formula; symmetry; functional; remark; result
AlSSi2; P-3m1, no. 164; HSE06; -; E_f -0.5 eV atom⁻¹
CdLiRhSn(01-12); R-3m, no. 166; r²SCAN; on (01−12), nearest to Rh; "r²SCAN barrier height ΔE‡ for dissociating adsorbed H2 0.53 eV; kinetic barrier to dissociative adsorption of H2 gas with the r2SCAN meta-GGA 0.45 eV; H2 dissociation TS energy (r2SCAN) 0.45 eV"
Ba6F6O6W(0001); R-3, no. 148; r²SCAN+rVV10; -; E_surf 0.5 J m-2
CaHf3N5Sc; C2/m, no. 12; GGA-PBEsol; -; "modulus of rigidity 168 GPa; modulus of elasticity in tension 404 GPa"